r²SCAN+SOC predicts that FePt (space group I41/amd) has a magnetic anisotropy constant K of 2.04 MJ/m³, a magnetic anisotropy energy (MAE) of 0.36 meV per magnetic atom, a magnetic anisotropy field HK of 3.4 T, a magnetic hardness parameter κ of 1.06 and an upper bound on (BH)_max of 456 kJ/m³. Experiment gives FePt (face-centered tetragonal, P4/mmm) a magnetic anisotropy constant of 7 MJ/m³.
r²SCAN+SOC predicts that Cr3Mn (space group P4/mmm, tetragonal) has an orbital magnetic moment of manganese with spins along c of 0.006 μ_B and a Mn orbital magnetic moment (spin quantization axis along a) of 0.006 μ_B.
r2SCAN meta-GGA predicts that the 197Au Mössbauer spectrum of Ag6Au2Ga (space group C2/m) has a quadrupolar splitting for Au of -0.30 mm/s, an electric field gradient Vzz at Au of -2.82 ×10²¹ V/m² and an Au-site field-gradient asymmetry parameter of 0.12.
r²SCAN+U gives Eu5SiO4Cl6 (space group C2/c, monoclinic) a Curie point temperature of 3.9 K, a MFA critical temperature Tc of 6.0 K, a Weiss temperature of 5.8 K, a spin wave (SW) bandwidth WSW of 0.80 meV, a spin wave stiffness parameter Dsw of 1.2 meV Å² and an exchange stiffness parameter of 0.05 pJ/m.
r²SCAN+U predicts that Ga2CrVO6 (space group R3) has a one-dimensional rms displacement of Ga atoms at 0 K of 0.036 angstrom, a one-dimensional rms displacement of Cr atoms at 0 K of 0.035 angstrom, a one-dimensional rms displacement of V atoms at 0 K of 0.036 angstrom and a one-dimensional rms displacement of O atoms at 0 K of 0.051 angstrom.
r2SCAN meta-GGA predicts that 193Ir Mössbauer spectroscopy of NbWIr2 (space group P4/mmm, tetragonal) has a quadrupolar splitting for Ir of 0.20 mm/s, an electric field gradient Vzz at Ir of 1.31 ×10²¹ V/m² and an Ir-site field-gradient asymmetry parameter of 0.18.
r2SCAN meta-GGA gives Ba3ZnOs2O9 (space group P63/mmc) an electric field gradient Vzz at Os of 2.48 ×10²¹ V/m² and an Os-site field-gradient asymmetry parameter of 0.03.
r²SCAN+SOC gives TlP5 (space group Pmc21, orthorhombic) (remark: The undoped crystal's own electrons and holes change the coefficient by 10 μV/K or more up to 10¹⁸ per cm³ at 900 K, and the second set's often at heavier doping and lower temperature too. Those values hang on the gap, and on giving electrons and holes the same relaxation time. r2SCAN usually makes a gap too narrow. HSE06 gives these bands a gap of 1.67 eV) an a-axis electrical conductivity per relaxation time σ/τ of the undoped material at 600 K of 1.9e-05 ×10¹⁸ per Ω m s, a relaxation-time-normalized electrical conductivity of the undoped crystal parallel to the b axis at 600 K of 1.9e-05 ×10¹⁸ per Ω m s and a c-axis electrical conductivity per relaxation time σ/τ of the undoped material at 600 K of 2.2e-05 ×10¹⁸ per Ω m s.